{"compound": "Ca₂MgIn₉", "space_group": "P4/mmm", "method": "r2SCAN meta-GGA", "plasma energy [eV]": 6.59, "Fermi velocity vF (rms) [×10⁵ m/s]": 9.83, "resistivity–mean free path product (ρλ) [×10⁻¹⁶ Ω m²]": 11.8, "lowest free-carrier plasma energy [eV]": 5.98, "largest principal plasma frequency [eV]": 6.87, "product of resistivity and electron mean free path along the most favourable axis [×10⁻¹⁶ Ω m²]": 11.1}